{"formula": "*CHOH → *COH + *H over Mo(321)", "xc": "r2SCAN+rVV10//rev-vdW-DF2", "remark": "not checked against measurements", "surface reaction energy ΔE, each adsorbate in its own cell [eV]": -0.90}
{"formula": "surface decomposition of SiF2I2* to SiF2I* + I* on the Si termination of TiSi2(111) in the C54 phase", "xc": "rev-vdW-DF2", "remark": "not checked against measurements", "surface reaction energy ΔE, each adsorbate in its own cell [eV]": -1.11}
{"formula": "reaction Mo(cyclo[CCHCHCHCHCH])* → Mo* + cyclo[CCHCHCHCHCH]* on Si-terminated tetragonal MoSi2(112)", "xc": "optB88-vdW//rev-vdW-DF2", "remark": "this method puts whole depositions too far uphill", "surface reaction energy ΔE, each adsorbate in its own cell [eV]": 1.35}
{"formula": "silicon (100)-(2×1) with a single chlorine on each dimer atom", "case": "etch step (*Si)2(*SiCl)GeCl → the surface without it + GeCl2(g) (GeCl2 leaving, with its neighbour's Cl; Ge in place of the reacting Si atom), lateral cell area of 1.18 nm²", "xc": "HSE06-D3(BJ)//r2SCAN+rVV10", "remark": "r2SCAN+rVV10 missed its lab check on desorption; for the first to leave a perfect terrace; other bonds change too", "ΔE_r for forming the separated products [eV]": 5.26}
{"formula": "*AlH(CH3)Cl → *Al(CH3)Cl + *H on the Al/Sc-terminated Al3Sc(111) facet", "xc": "optB88-vdW//rev-vdW-DF2", "remark": "this method puts whole depositions too far uphill", "surface reaction energy ΔE, each adsorbate in its own cell [eV]": -0.38}
{"formula": "dissociation of surface-bound cyclo[CH2CH2CH2CH2CH] into cyclo[CH2CH2CH2CHCH]* and H* on TaSi2(10-12) terminated by Si", "xc": "optB88-vdW//rev-vdW-DF2", "remark": "not checked against measurements", "surface reaction energy ΔE, each adsorbate in its own cell [eV]": 0.28}
{"formula": "Ru(0001), with a quarter layer of O in hcp hollows (2×2)", "case": "reaction Ru(EtCp)2 → C14H17Ru* + H* (by C-H scission, with the H going to the surface's O; Ru(EtCp)2 = bis(ethylcyclopentadienyl)ruthenium), 1.01 nm² cell", "xc": "optB88-vdW//r2SCAN+rVV10", "remark": "not checked against measurements", "reaction energy from the separated reactants to the adsorbed products, with the surface annealed [eV]": -1.26}
{"formula": "otherwise adsorbate-free Ge(001)-(2×1)", "case": "reaction BH2* → BH* + H* (decomposition of an adsorbed fragment; the group's H moves to a surface Ge atom that is three or more bonds from its site, and its B atom bonds to a surface Ge atom that is two bonds from its site) at the two atoms of one dimer (Ge-BH2 and Ge-H), 2.56 nm² slab cell", "xc": "RPBE//r2SCAN+rVV10", "remark": "not checked against measurements; the surface rearranged as it relaxed", "reaction energy to the product, at the best site found [eV]": 0.21}
{"formula": "*CHC(CF3)O → *CC(CF3)O + *H over Rh(111)", "xc": "optB88-vdW//rev-vdW-DF2", "remark": "not checked against measurements", "surface reaction energy ΔE, each adsorbate in its own cell [eV]": 0.02}
{"formula": "reaction Al(N(CH3)2)(CH3)2* → Al(N(CH3)2)(CH3)* + CH3* on Al-terminated γ-TiAl(110)", "xc": "optB88-vdW//rev-vdW-DF2", "remark": "this method puts whole depositions too far uphill", "surface reaction energy ΔE, each adsorbate in its own cell [eV]": -0.08}
{"formula": "NH2/NH-terminated amorphous Si3N4 (4.3 NH2/nm², 4.3 NH/nm²)", "case": "reaction OctPO3H2 → C8H18O3P* + H* (by O-H scission, opening one of the surface's Si-N bonds; OctPO3H2 = octylphosphonic acid), lateral cell area: 2.33 nm²", "xc": "ωB97M-V//r2SCAN+rVV10", "remark": "not checked against measurements; its edge-sharing tetrahedra may be unusually reactive; one patch of a glass that a learned potential made; the slab has a lower form", "ΔE_r for forming the adsorbed products from the non-interacting reactants [eV]": -2.06}
{"formula": "*CH3OH → *CH3O + *H on the Al/Ir-terminated IrAl(110) facet", "xc": "RPBE//rev-vdW-DF2", "remark": "not checked against measurements", "surface reaction energy ΔE, each adsorbate in its own cell [eV]": -0.41}
{"formula": "reaction H2* + Cl* → HCl* + H* on Si-terminated TiSi(210) (axes b < c < a)", "xc": "r2SCAN+rVV10//rev-vdW-DF2", "remark": "not checked against measurements", "surface reaction energy ΔE, each adsorbate in its own cell [eV]": 1.12}
{"formula": "bare W(110)", "case": "reaction Hf(NMe2)4 → C8H23HfN4* + H* (by C-H scission; Hf(NMe2)4 = tetrakis(dimethylamido)hafnium) at a full inhibitor layer of trimethylamine (bound by NMe3 → C3H8N* + ½ H2; 3.4 per nm²), 1.48 nm² cell", "xc": "r2SCAN+rVV10", "remark": "not checked against measurements; the inhibitors move aside, over an unknown barrier", "ΔE_r for forming the adsorbed products from the non-interacting reactants [eV]": 0.17}
{"formula": "the reaction SiH2OC(CH3)(CHC(CH3)(O))* → acac* + SiH2* on Ir(211)", "case": "acac: acetylacetonate", "xc": "r2SCAN+rVV10//rev-vdW-DF2", "remark": "not checked against measurements; a pose with a barely broken bond is lower", "surface reaction energy ΔE, each adsorbate in its own cell [eV]": -0.18}
{"formula": "H-covered GaN(0001), strained by +1.5% in its plane", "case": "reaction H* + H* → H2(g) (recombinative desorption) at two neighbouring top atoms (Ga-H and Ga-H), 0.75 ML H coverage, 1.08 nm² surface cell", "xc": "HSE06-D3(BJ)//r2SCAN+rVV10", "remark": "not checked against measurements", "ΔE to the non-interacting products (reaction energy) [eV]": 2.54, "ΔE_r to the adsorbed product state, prior to desorption [eV]": 2.31, "desorption energy E_des (gaseous product) [eV]": 0.23}